Computed values

PBEsol gives Al2Cu3Ta [P6_3/mmc, no. 194] an E_f of -0.2 eV atom⁻¹.